Co7Ni3 (space group C2/m) / hybrid DFT (HSE06) / electronic DOS in a window of about ±0.2 eV centered on the Fermi energy 0.277 states/eV per atom / spin polarization near the Fermi level -22.33 % / largest single-site spin moment (m_max) 2.122 μB
CsGdO2 (space group P63/mmc), +4.5% biaxial strain in the (0001) plane / hybrid DFT (HSE06) / magnetic moment per atom 1.75 μB per atom
L12 CrPt3 (space group Pm-3m), (110) biaxial strain, ε_∥ = +3%, ε_⊥ = 0 / BEEF-vdW / calculated band gap 0.00 eV
GeNSr2Zn (space group P2_1/m) / rev-vdW-DF2 (remark: doubtful: it includes the strain energy of another functional's geometry) / E_form -0.63 eV atom⁻¹
Al6GaP8Sc (space group P3m1) / DFT (r2SCAN) / effective mass of electrons 2.38 m0
nickel disulphide (space group P6_3mc) / PBEsol+DMFT / largest long-lived d-shell local moment in the paramagnetic state 0.051 μB / max. d-shell μ_inst 1.038 μB / QP mass enhancement 1.088
Ga2SeS (space group R3m), -1% biaxial strain in the (0001) plane / r2SCAN+D3(BJ) / wavenumber of the lowest-lying optical phonon at the Brillouin zone centre (negative if imaginary) 63.92 cm⁻¹
BiIn2Se (space group P4/mmm) / DFT (PBEsol) / V/N 27.2 Å^3/atom
MgCd4S4Te (space group R3m), +2.4% uniaxial strain along [0001] / DFT (r2SCAN) / strain energy per atom 3.115 meV per atom / uniaxial stress σ (positive in tension) 1.596 GPa
Li8O16Se3W (space group P2) / DFT (PBEsol) / absorption index k at 193 nm 0.469
Cu4GeSe6SiTe2Zn2 (space group Pm), [010]–[100] shear strain: +5.4% / hybrid DFT (HSE06) / calculated min. direct gap 0.869 eV / strain energy per atom 6.998 meV per atom / tangential stress 1.792 GPa
CrRu8 (space group I4/mmm) / GAM / E_form 0.14 eV atom⁻¹
HgPbSe2 (space group Pmc2_1) / MACE-MPA-0 (machine-learned potential) / V/N 34.6 Å^3/atom
Al4CuO8Zn (space group F-43m) / mBEEF / calculated band gap 0.00 eV
L12 Pt3Sn / AM05 / electronic DOS in a window of about ±0.2 eV centered on the Fermi energy 0.304 states/eV per atom / mean Fermi velocity ⟨v_F⟩ 3.107 10⁵ m/s
NV2Zr (space group P4/nmm) / DFT (PBEsol) / E_form -0.95 eV atom⁻¹